Computed values

Crystal  Space group  System  Method  Remark  Result
gas-phase dissociation Si(OH)(OEt) → Si(OH) + OEt  -  -  CCSD(T)//ωB97X-D3(BJ)  not checked against measurements; a structure keeps a stray imaginary mode  bond dissociation energy at 0 K 4.86 eV
isolated slab with 7 metal-atom layers built from bulk P21/c Hf0.5Zr0.5O2 in the (110) orientation  -  Hf and Zr alternating from plane to plane, clean and uncapped  r2SCAN+rVV10  not checked against measurements  mean bond length of O bound to 2 cations (at the face with the higher vacuum level) 2.01 Å; mean Bader charge of O bound to 2 cations (at the face with the higher vacuum level) -1.25 e; mean bond length of O bound to 3 cations (at the face with the higher vacuum level) 2.17 Å; mean Bader charge of O bound to 3 cations (at the face with the higher vacuum level) -1.34 e
gaseous Al(NH2)3  -  name: triamidoaluminium  PBE0-D3(BJ)//ωB97X-D3(BJ)  -  vertical ionization energy 8.83 eV
amorphous Si2N2O terminated with 1.7 NH2, 3.4 OH and 3.4 NH groups per nm²  -  etch step (*NH)2(*O)Si(OH) + HF(g) → (*NH)(*O)SiF(OH) + *NH2 (HF breaking the Si-N back bond, with a neighbouring group of the surface as the proton's relay), at the Si atom initially bonded to two O (1.62, 1.66 Å) and two N (1.70, 1.73 Å), 1.70 Å bond cleaved, 1.18 nm² surface cell  r2SCAN+rVV10  its edge-sharing tetrahedra may be unusually reactive; one patch of a glass that a learned potential made; one site of one small amorphous model; the surface is metastable, as it has a lower form  change in the cell's outward dipole (with the products adsorbed, from the surface before the step) -0.07 e Å
second intermediate in the aqueous cleavage of the B-O bond of BF2-OSi(OH)3 (a cluster model of borosilicate glass) by F⁻  -  3 further explicit waters, etchant at 1 mol/L, associative path; at this point: adduct  B3LYP-D4/C-PCM  -  B-O distance (bond to the leaving group) 1.571 Å
amorphous SiO2 with 4.1 OH/nm²  -  reaction Mo(CO)6 → Mo(CO)5* + CO at a full inhibitor layer of CF3COOH (bound by CF3COOH + OH* → C2O2F3* + H2O; 3.4 per nm²), less one molecule per cell,, 1.45 nm² periodic slab, gas held at 10 Pa  transition-state theory on r2SCAN+rVV10  not checked against measurements; one patch of a glass that a learned potential made; the slab has a lower form; with estimated vibrations  log10 of the net rate per site in s⁻¹, ignoring competing reactions (150 °C) -10.1; log10 of the net rate per site in s⁻¹, ignoring competing reactions (250 °C) -8.2; log10 of the net rate per site in s⁻¹, ignoring competing reactions (350 °C) -6.9
Hf(OEt)4 adsorbed on TiN(111), with a full layer of O in the places of the next N  -  molecularly adsorbed at 0.68 per nm²  r2SCAN+rVV10  an idealized termination; at best metastable, as a reacted form is lower in r2SCAN+rVV10; a bond of the surface opens  deformation energy of the surface 1.50 eV; deformation energy of the adsorbate 0.97 eV; interaction energy of the deformed adsorbate and surface -4.42 eV; nonlocal dispersion term of the adsorption energy -0.79 eV
amorphous In-Ga-Zn oxide (In:Ga:Zn = 2:1:1)  -  O atom (bonded to 3 In and 1 Zn; 3.45 Å from the defect) at an O vacancy (charge +2; the missing O was bonded to 2 In, 1 Ga and 1 Zn; nearest metals Zn at 2.2 Å, Ga at 2.4 Å, In at 2.4 Å, In at 2.6 Å and Zn at 3.5 Å)  DFT (r2SCAN)  such values missed their lab check; a learned potential made the glass  quadrupole coupling C_Q of ¹⁷O 2.04 MHz; field-gradient asymmetry η 0.14
fluorine substituting for oxygen in amorphous indium gallium zinc oxide (In:Ga:Zn = 4:2:3)  -  n-type limit (E_F at the CBM), ½F2 and ½O2 reservoirs, O site with pre-defect bonds Zn–O 1.92, 1.99, 2.00 Å and In–O 2.17 Å  hybrid DFT (HSE06)  a learned potential made the glass; not checked against measurements; one site in one model; includes a lasting rearrangement of the glass  formation energy (charge -1) 0.17 eV
monoclinic As2Te3  -  Zn substitutional on As, 4i lattice site bonded to 6 Te, mean bond length 2.88 Å, formation energies referenced to the elements in their standard phases  rev-vdW-DF2 with HSE06 band edges  not checked against measurements  formation energy with Fermi level in mid gap -0.24 eV; most stable charge with Fermi level in mid gap -1 e
TiN(111)/o-Hf0.5Zr0.5O2/TiN(111) capacitor with 5.6 excess O atoms/nm²  -  O atom (bonded to 2 Hf at 2.11 to 2.27 Å and 2 Zr at 2.19 to 2.23 Å; 2.6 Å from the defect's centre; 4.1 Å into the orthorhombic Hf0.5Zr0.5O2 from the electrode's outer plane that the polarization points away from) at interstitial H (2.2 Å into the orthorhombic Hf0.5Zr0.5O2 from the electrode's outer plane that the polarization points away from) in a stack  PBEsol ΔSCF on r2SCAN geometries  atoms' shifts narrowly missed their lab check; one small model of the interface; the oxide has a head-to-head domain wall  core-level O 1s binding-energy shift (relative to the same atom without the defect) -0.15 eV; initial-state part of the O 1s shift (relative to the same atom without the defect) -0.15 eV; final-state (screening) part of the O 1s shift (relative to the same atom without the defect) 0.00 eV
o-HfO2  Pca21  pair made of a F substitutional on O and a F substitutional on O, global-minimum configuration found for each charge state  DFT (r2SCAN)  the pair may not be bound; not checked against measurements  lowest principal value of the elastic dipole (positive if it expands the crystal) (charge +2, Fermi level at the valence band top) -3.5 eV; middle principal value of the elastic dipole (positive if it expands the crystal) (charge +2, Fermi level at the valence band top) 1.5 eV; highest principal value of the elastic dipole (positive if it expands the crystal) (charge +2, Fermi level at the valence band top) 7.2 eV